H₃O⁺-assisted hydrolysis of TaO(OH)₂–OTaO(OH)₂ (a cluster mimicking Ta₂O₅) at the Ta–O bond in water, hydrolysis reaction, 2 additional explicit waters, etchant concentration 1 mol/L by B3LYP-D4/C-PCM (remark: this method missed its lab check; the metal has fewer neighbors than in many solids, so may react far more easily than its film; the metal may hold too few waters; ωB97M-V's barriers on metals are below measured ones; forms with a further bridge, which can be much lower, were left out) -> Gibbs energy rise at 25 °C (between the two points that set ωB97M-V's barrier) 63.5 kJ/mol
gas-phase electron-impact dissociative ionization e + MoO₂H₂ → Mo(O)H₂⁺ + O + 2e by B2GP-PLYP-D3(BJ)//ωB97X-D3(BJ) (remark: not checked against measurements) -> thermochemical threshold energy at 0 K 14.97 eV
aqueous [Fe(CH3N5)2(OH)2(H2O)2]⁺, distorted octahedral, sextet, ligand bound by 2 ring N, protonated at ring N ×2; ligand, in any protonation state: 5-aminotetrazolate by B3LYP-D4/C-PCM with no outer waters -> shortest bond length from Fe to the ligand's ring N 2.149 Å, longest bond length from Fe to the ligand's ring N 2.210 Å, shortest bond length from Fe to hydroxide 1.876 Å, longest bond length from Fe to hydroxide 1.905 Å, shortest bond length from Fe to water 2.186 Å, longest bond length from Fe to water 2.223 Å
the gas-phase dissociation MeOH → CH3 + OH, parent molecule: methanol by B2GP-PLYP-D3(BJ)//ωB97X-D3(BJ) (remark: not checked against measurements) -> bond dissociation energy at 0 K 3.79 eV
N on O's site in amorphous InGaZnO4 of low density (5.53 g/cm³), at an O site originally bonded to Ga at 1.90 Å, In at 2.25 Å, In at 2.25 Å, In at 2.32 Å by HISS (remark: a learned potential made the glass; not checked against measurements, and a related check on crystals missed; a single hole may be bound too weakly; one site in one model) -> effective correlation energy U -0.23 eV
hydroxylated monoclinic ZrO2(-111), with 4.5 bridging OH per nm², reaction [C5H13O2Si]* + HfCl4 → Cl* + [C5H13O2Si]HfCl3* at a full inhibitor layer of trimethoxy(propyl)silane (bound by Si(nPr)(OMe)3 + H* → SiC5H13O2* + CH4O; 2.3 per nm²), less one molecule per cell,, 1.33 nm² cell, gas at 10 Pa by transition-state theory on HSE06-D3(BJ)//r2SCAN+rVV10 (remark: not checked against measurements; other bonds change too; the product can fall back, so it assumes a further step that takes 1 s; with estimated vibrations) -> log10 of the net rate per site in s⁻¹, ignoring competing reactions (150 °C) -28.3, log10 of the net rate per site in s⁻¹, ignoring competing reactions (250 °C) -21.3, log10 of the net rate per site in s⁻¹, ignoring competing reactions (350 °C) -17.8
CH₂CHCC* → CHCHCC* + H* on Al/Co-terminated CoAl(110) by optB88-vdW//rev-vdW-DF2 (remark: not checked against measurements) -> reaction energy (each species adsorbed separately) -0.41 eV
gaseous Co(CO)3(NO), name: tricarbonyl(nitrosyl)cobalt by ωB97X-D3(BJ) -> zero-point energy 0.869 eV
bare W(110), reaction HfI4 → HfI3* + I* at a full inhibitor layer of (dimethylamino)trimethylsilane (bound by SiMe3(NMe2) → SiC5H14N* + ½ H2; 2.0 per nm²), 1.48 nm² cell, gas at 10 Pa by transition-state theory on rev-vdW-DF2//r2SCAN+rVV10 (remark: not checked against measurements; from a constrained structure, not a true saddle; the inhibitors move aside, over an unknown barrier; the rate leaves out the wait in a deeper state, so may be far too fast; the top may be a constrained point on the way into the layer; with estimated vibrations) -> log10 of the rate constant of the reaction from the adsorbed state in s⁻¹ (250 °C) 11.3
amorphous indium gallium zinc oxide with an atomic ratio of In:Ga:Zn = 1:4:1, O atom (neighbours Ga at 1.86 Å (which has 4 O), Ga at 2.02 Å (6 O), Ga at 2.13 Å (5 O), Ga at 2.20 Å (4 O); 2.82 Å from the defect) at an O vacancy holding two H (charge 0; as two H on metals; the missing O was bonded to 1 In and 2 Ga; nearest metals Ga at 2.1 Å, Ga at 2.4 Å, In at 2.5 Å, Ga at 2.9 Å and Ga at 3.3 Å) by LAK ΔSCF on r2SCAN geometries (remark: not checked against measurements; a learned potential made the glass) -> core-level O 1s binding-energy shift (relative to its element's mean in the defect-free film) -0.12 eV
gaseous Ru(allyl)Cl(CO)3⁺, doublet, cation of: (allyl)tricarbonylchlororuthenium by ωB97X-D3(BJ) -> largest C-Ru-Cl angle 105 degrees, smallest C-Ru-allyl angle 93 degrees, largest C-Ru-allyl angle 116 degrees, Cl-Ru-allyl angle 140 degrees
Ru atom inserted into amorphous Ni₅₀Zr₅₀, geometry-optimized from the largest cavities, site average by r²SCAN (remark: not checked against measurements; a learned potential made the glass; other atoms move most in some hops; some hops don't start from their lowest state) -> solution energy at the easiest hop's saddle (against bulk Ru) 0.47 eV
AlN(0001) with 75% NH₂ and 25% NH₃ on the top-layer Al sites, Hf atom (bonded to 4 Cl, and to 3 N of the surface) of intact adsorbed HfCl4, coverage = 1.00/nm2 by r2SCAN ΔSCF on r2SCAN+rVV10 geometries (remark: not checked against measurements; the slab has an unscreened polarization field; less sure for a transition metal in a compound) -> core-level Hf 4f7/2 binding-energy shift (relative to Hf bonded to 4 Cl in gaseous HfCl4) -3.85 eV, initial-state part of the Hf 4f7/2 shift (relative to Hf bonded to 4 Cl in gaseous HfCl4) -2.54 eV, final-state (screening) part of the Hf 4f7/2 shift (relative to Hf bonded to 4 Cl in gaseous HfCl4) -1.31 eV
splitting of chemisorbed OSiO into adsorbed SiO and an oxygen adatom on Al-terminated θ-CuAl₂(001) by harmonic transition-state theory on r2SCAN+rVV10//rev-vdW-DF2 (remark: the same calculation in rev-vdW-DF2 missed its lab check on barriers; the surface itself rearranges) -> log10 of the forward rate constant in s⁻¹ (200 °C) 4.9, log10 of the forward rate constant in s⁻¹ (300 °C) 6.4, log10 of the forward rate constant in s⁻¹ (400 °C) 7.4
MnP-type NiSi in Pnma, Zn on Ni's site next to a vacancy of Ni, in the lowest form on its migration path by PBEsol (remark: a rival form or path lies close; not checked against measurements) -> lowest principal value of the elastic dipole (positive if it expands the crystal) -1.6 eV, middle principal value of the elastic dipole (positive if it expands the crystal) 0.4 eV, highest principal value of the elastic dipole (positive if it expands the crystal) 2.5 eV
gas-phase dissociative ionization e⁻ + NiCl2(SMe2) → NiCl2⁺ + Me2S + 2 e⁻ by B2GP-PLYP-D3(BJ)//ωB97X-D3(BJ) (remark: not checked against measurements; a ground state's spin is unsure) -> thermochemical threshold energy at 0 K 12.60 eV
CH₃CH₂CH₂_ads → CH₃CH₂CH_ads + H_ads on silicon-terminated TaSi₂(101̄2) by rev-vdW-DF2 (remark: not checked against measurements) -> reaction energy (each species adsorbed separately) 0.18 eV
a-WO₃ surface (4.1 OH nm⁻²) representing the native oxide of tungsten, reaction C3H9OSi* + H2 → C3H10OSi + H* at a full inhibitor layer of (dimethylamino)trimethylsilane (bound by SiMe3(NMe2) + H* → SiC3H9* + C2H7N; 2.7 per nm²), supercell area 1.46 nm², p_gas = 10 Pa by transition-state theory on HSE06-D3(BJ)//r2SCAN+rVV10 (remark: r2SCAN+rVV10 missed its lab check on layers' densities and losses; one patch of a glass that a learned potential made; the loss may only thin the layer; with estimated vibrations) -> log10 of the net rate per site in s⁻¹, ignoring competing reactions (150 °C) -25.3, log10 of the net rate per site in s⁻¹, ignoring competing reactions (250 °C) -20.1, log10 of the net rate per site in s⁻¹, ignoring competing reactions (350 °C) -16.5, log10 of the net rate per site in s⁻¹, ignoring competing reactions (450 °C) -13.9
C in Fd-3m, Te on C's site by r2SCAN with HSE06 band edges (remark: an unsure finite-size correction) -> zero phonon line (hole capture at charge +1) 3.11 eV, relaxation energy (hole capture at charge +1) 0.55 eV, mean phonon energy (hole capture at charge +1) 89 meV, lower bound on the Huang Rhys factor (hole capture at charge +1) 6.2, classical barrier to nonradiative capture (hole capture at charge +1) 2.99 eV, emission width at 300 K (hole capture at charge +1) 0.54 eV
cubic elemental rhodium in Fm3̄m, isolated [111] nanowire with a diameter of 0.43 nm, made, competing magnetic solution, moments as large as 1.38 μB adding up to 9.28 μB over the 7-atom periodic cell by RPBE on rescaled r2SCAN geometries (remark: functionals differ widely on its moments) -> relative energy per 7-atom cell (above its spin state with moments of up to 1.29 μB that sum to 8.6 μB) -0.006 eV
Hf₀.₅Zr₀.₅O₂:Al (Pca2₁, 6.25% cation-site substitution, 1.56% of O sites vacant for charge balance), (001) thin film, in-plane biaxial strain -3%, one Hf₁₅Zr₁₅Al₂O₆₃ quasirandom supercell, homogeneous ferroelectric switching along the polar/spacer layer-exchange path by LDA (remark: not checked against measurements) -> switching barrier 49.5 meV per formula unit, energy of the reversed state relative to the start, with the dopants left in place 38.6 meV per formula unit, spontaneous polarization (half the charge switched along c) 54.1 μC/cm²
free-standing HfO₂ slab (parent phase: tetragonal P42/nmc, orientation: (101), cation layers: 5), indexed using lattice constants 3.6 × 3.6 × 5.2 Å, O-to-N exchange, 1 × (3 O out, 2 N in) per face per lateral cell of 45 Å² by r2SCAN+rVV10 (remark: not checked against measurements; it may have no barrier to the lower form; only metastable) -> mean bond length of O bound to 4 cations (at the surface) 2.17 Å, mean Bader charge of O bound to 4 cations (at the surface) -1.34 e
MgO(100) slab with 8.5 HBr per nm² adsorbed on its originally bare surface, 1.41 nm² surface cell by r2SCAN+rVV10 (remark: a rebuilt layer, which a real surface needn't reach; from a provisional projection) -> mean H-O ICOHP (added H bonded to 1 O) -9.47 eV, mean H-O bond order ICOBI (added H bonded to 1 O) 0.78
the reaction Al(N(CH3)2)2(MeCp)* → Al(N(CH3)2)(MeCp)* + N(CH3)2* on Al/Sc-terminated Al3Sc(111) by rev-vdW-DF2 -> Al-N distance in the transition state (breaking bond) 2.77 Å, magnitude of the transition state's imaginary frequency (rigid slab) 121 cm-1, net Bader charge on the adsorbate in the transition state -1.26 e, zero-point correction to the forward barrier -0.06 eV
SiCl4 adsorbed on Mo/Si-terminated tetragonal MoSi2(110) by detailed balance with unit sticking on rev-vdW-DF2 (remark: this method missed its lab check on binding energies) -> log10 of the desorption rate constant in s⁻¹ (200 °C) -3.0, log10 of the desorption rate constant in s⁻¹ (300 °C) 0.2, log10 of the desorption rate constant in s⁻¹ (400 °C) 2.4
isolated neutral Ru–Pd atom pair, lowest electronic state found, head-on collision, vs. center-of-mass energy by scalar-relativistic MP2 (remark: not checked against measurements; less sure, as one determinant describes the pair poorly) -> distance of closest approach (at 1 eV) 1.841 Å, distance of closest approach (at 3 eV) 1.743 Å, distance of closest approach (at 10 eV) 1.570 Å
gas-phase dissociation TeH(tBu) → TeH + tBu by CCSD(T)//ωB97X-D3(BJ) (remark: not checked against measurements) -> bond dissociation energy at 0 K 2.03 eV
dried amorphous SiO₂ surface with strained, exposed Si and a free OH density of 1.4 nm⁻², surface Si atom (bonded to 3 O, and to F of the adsorbate; 1.5 Å below the adsorbate-free surface's top heavy atom) beside reacted BF3 (split into BF2 (on O) and F (on Si)), coverage = 0.69/nm2 by r2SCAN+rVV10 (remark: one small patch, and a learned potential made the glass; the surface is metastable, as it has a lower form; other products may be lower) -> shortest bond length Si-O 1.61 Å, longest bond length Si-O 1.62 Å, bond length Si-F (to the adsorbate) 1.58 Å
CH₂C(CH₂)C(CH₂)CH₂ adsorbed on the (100) facet of RuAl with Al as the terminating layer by RPBE//rev-vdW-DF2 (remark: the same calculation in rev-vdW-DF2 missed its lab check) -> formation energy (against CH4(g) and H2(g)) 6.16 eV
Al(EtCp) adsorbed on Al/Ir-terminated IrAl(110) by optB88-vdW//rev-vdW-DF2 (remark: the same calculation in rev-vdW-DF2 missed its lab check) -> adsorption energy (negative if bound) -3.52 eV, formation energy (against Al(s), CH4(g) and H2(g)) 4.20 eV
free-standing Hf₀.₅Zr₀.₅O₂ slab (parent phase: tetragonal P42/nmc, orientation: (101), cation layers: 8), hkl relative to a 3.6 Å × 3.6 Å × 5.2 Å cell, alternating Hf and Zr cation planes, unpassivated by one-shot HSE06 on r2SCAN+rVV10 orbitals and geometries (remark: not checked against measurements; the k-mesh can miss a band edge) -> electron affinity (from the bulk band edge, mean of both faces) 2.29 eV
the aqueous cleavage of the Si-O bond of Si(OSiH3)F2-OSiH3 (a cluster model of SiO2) by HO2⁻ (keeping its O-O bond), 3 further explicit waters, etchant at 1 mol/L, an alternative to the lowest path found, associative path by LC-ωPBE-D3(BJ)/SMD//B3LYP-D4 (remark: this method missed its lab check; rough, as a constrained structure stands in for a saddle) -> Gibbs energy barrier at 25 °C (largest rise from the reactants or any minimum reached first) 69.8 kJ/mol